DFT results

| compound | case | method | remark | result |
|---|---|---|---|---|
| AlH3(N(CH3)3) adsorbed on Al-terminated Al3Ta(110) precovered with 7.2 Cl per nm² | cell cross-section 1.4 nm^2 | rev-vdW-DF2 | the surface itself rearranges; an adsorbed state may be short-lived; the layer has a lower arrangement that the search missed; may include a further rebuilding of the surface | longest Al-H bond length in the adsorbate 1.81 Å |
| HCHO* → CH2* + O* on Ir(111) with 2.5 Me-amd per nm² | 1.61 nm² cell, Me-amd: N,N'-dimethylacetamidinate | harmonic transition-state theory on optB88-vdW//rev-vdW-DF2 | the same calculation in rev-vdW-DF2 missed its lab check on clean surfaces' barriers | log10 k_fwd (s⁻¹) at 200 °C 2.0; log10 k_fwd (s⁻¹) at 300 °C 3.9; log10 k_fwd (s⁻¹) at 400 °C 5.3; log10 of the site-normalized backward rate constant in s⁻¹ at unit coverages, 300 °C 3.6 |